| formula | space group | case | theory | remark | average electron effective mass [m₀] |
|---|---|---|---|---|---|
| C8H7BrO2 | P-1 | +2% biaxial strain in the (001) plane, other dimensions held | HSE06+D3(BJ) | - | 6.83 |
| Pb2HgS2Te | I-4m2 | - | DFT-r2SCAN | - | 0.82 |
| NaAu3ZrTe4 | P-42m | - | mTASK | doubtful | 2.74 |
| SnGe2Br6 | C2/m | - | mTASK | - | 0.56 |
| In5AlP5Sb | Pmm2 | +1% uniaxial strain along [100] | DFT-PBEsol | doubtful: the gap is so narrow that the bands may be inverted | 0.04 |
| Cs3VO2S2 | Imm2 | - | vdW-DF3-opt1 | - | 1.65 |
| CdSc2SiO6 | R3 | on the lattice of CdIn2SiO6 | DFT-PBEsol | - | 0.55 |
| C4H12Br4FeAs | F-43m | at 2 GPa | DFT (LDA) | - | 6.41 |
| La2CrAlO6 | P4/mmm | - | DFT-PBEsol | not the ground state | 0.63 |
| Mg2CdZnTe4 | I-42m | -1% biaxial strain in the (001) plane | DFT-r2SCAN | - | 0.16 |
| WMoO6 | R3m | - | DFT-PBEsol | - | 0.82 |
| Sc2S2Se | Immm | +4.5% shear strain between [001] and [100] | SCAN+rVV10 | doubtful | 0.47 |